{"formula": "bare monoclinic ZrO2(-111)", "case": "surface Zr atom (bonded to 6 O, and to N of the adsorbate; 0.8 Å below the adsorbate-free surface's top heavy atom; one of 2 alike) beside intact adsorbed SiH2(NHtBu)2, coverage 0.75 per nm²", "xc": "HSE06 ΔSCF on r2SCAN+rVV10 geometries", "remark": "its lab check passed, but had no case like this; its calibration, in a metal, may not carry over; less sure for a transition metal in a compound", "core-level Zr 3d5/2 binding energy (from the vacuum level of the adsorbate-free surface, calibrated to one measured line) [eV]": 186.70}